First-principles data

We ran PBE+D3(BJ) on InCu2AlO4 (P-3m1, No. 164) (under biaxial strain of -0.8% in the (0001) plane) and found that its lowest optical phonon at the zone centre (negative if imaginary) is 35.98 cm⁻¹.